DFT results

| Crystal | Space group | System | Method | Remark | Result |
|---|---|---|---|---|---|
| NiCuAl | P3m1 | - | DFT-PBEsol | - | density of states N(E) averaged over approximately E$_{F}$ ± 0.4 eV 0.580 states/eV per atom |
| yttrium dialuminide | Fd$\bar{3}$m | neutral B at an interstitial site (B$_\text{i}$), supercell of 24 atoms | MS2 | - | density of states N(E) averaged over approximately E$_{F}$ ± 0.4 eV 0.379 states/eV per atom |
| Ti2V2GeSi7 | C2 | Cu substituting for Si (next to 5 Si, 3 Ti and 2 V), 7.14% Cu | DFT-PBE | - | density of states N(E) averaged over approximately E$_{F}$ ± 0.4 eV 0.421 states/eV per atom |
| Hf4Co7Ge6 | Im-3m | - | rSCAN | - | density of states N(E) averaged over approximately E$_{F}$ ± 0.4 eV 0.421 states/eV per atom |
| Ti$_{3}$MoAl$_{8}$ | Imm2 | neutral Al vacancy defect (Vac$_\text{Al}$) (site 7 of 8), supercell of 24 atoms | DFT-PBEsol | - | density of states N(E) averaged over approximately E$_{F}$ ± 0.4 eV 0.563 states/eV per atom |
| HfZr$_{3}$CN$_{3}$ | Pmmm | neutral antisite Hf on the Zr sublattice (Hf$_\text{Zr}$) (site 1 of 2), supercell of 32 atoms | DFT-PBE | - | density of states N(E) averaged over approximately E$_{F}$ ± 0.4 eV 0.292 states/eV per atom |
| ordered Zr$_{0.4}$Ti$_{0.6}$N | R$\bar{3}$m | substitutional Ta on the Zr site (Ta$_\text{Zr}$), 1 in every 8 substituted | DFT-PBEsol | - | density of states N(E) averaged over approximately E$_{F}$ ± 0.4 eV 0.373 states/eV per atom |
| MoRu$_{5}$ | P$\bar{6}$m2 | substitutional Co on the Ru site (Co$_\text{Ru}$) (site 3 of 3), 5% Co-doped | PW91 | - | density of states N(E) averaged over approximately E$_{F}$ ± 0.4 eV 0.928 states/eV per atom |
| Ge$_{3}$Sb$_{2}$Se$_{6}$ | R3m | substitutional Si on the Sb site (Si$_\text{Sb}$) (site 2 of 2), 25% Si-doped | DFT (LDA) | - | density of states N(E) averaged over approximately E$_{F}$ ± 0.4 eV 0.271 states/eV per atom |
| K2BiPb3 | R-3m | - | DFT (r2SCAN) | doubtful: the k-mesh, or the interpolation on it, may be too coarse | density of states N(E) averaged over approximately E$_{F}$ ± 0.4 eV 0.392 states/eV per atom; KBi$_{2}$–KPb$_{2}$ mixing energy (Fd$\bar{3}$m endmembers as reference) -11.03 meV per atom |
| CoNiPd$_{2}$ | Pmm2 | - | DFT-PBE | - | density of states N(E) averaged over approximately E$_{F}$ ± 0.4 eV 1.299 states/eV per atom; spin polarization ratio near the Fermi energy -57.35 %; maximum local spin moment 1.894 μ_B |
| ordered HfTa$_{0.5}$Nb$_{0.5}$Se$_{4}$ | - | 2D sheet | DFT-PBEsol | - | density of states N(E) averaged over approximately E$_{F}$ ± 0.4 eV 0.422 states/eV per atom |